Q: What does r2SCAN give for ordered AlP0.4As0.2Sb0.4 (#160) (-2% biaxial strain in the (0001) plane) (remark: without LO-TO splitting)?
A: The maximum zone-center phonon frequency (no LO-TO splitting) is 454 cm⁻¹.

Task: estimate the PBEsol result for θ-Al2Cu (#140) (remark: without LO-TO splitting).
Answer: maximum zone-center phonon frequency (no LO-TO splitting) 325 cm⁻¹

Task: estimate the r2SCAN result for Ga7PAs6 (R3m) (remark: without LO-TO splitting).
Answer: maximum zone-center phonon frequency (no LO-TO splitting) 367 cm⁻¹

Task: estimate the r2SCAN result for magnesium germanium nitride (MgGeN2) (#160) (remark: without LO-TO splitting).
Answer: maximum zone-center phonon frequency (no LO-TO splitting) 837 cm⁻¹

Task: estimate the PBEsol result for Rb2LiScF6 (#225) (remark: without LO-TO splitting).
Answer: maximum zone-center phonon frequency (no LO-TO splitting) 492 cm⁻¹

Q: What does SevenNet-0 (machine-learned potential) give for Zr2CrN (#166) (remark: without LO-TO splitting)?
A: The maximum zone-center phonon frequency (no LO-TO splitting) is 493 cm⁻¹.

Task: estimate the PBEsol result for Ta2Ru (#164) (remark: without LO-TO splitting).
Answer: maximum zone-center phonon frequency (no LO-TO splitting) 206 cm⁻¹

Task: estimate the SevenNet-l3i5 (machine-learned potential) result for ordered Ga0.5Al0.5As0.5P0.25Sb0.25 (#3) (remark: without LO-TO splitting).
Answer: maximum zone-center phonon frequency (no LO-TO splitting) 372 cm⁻¹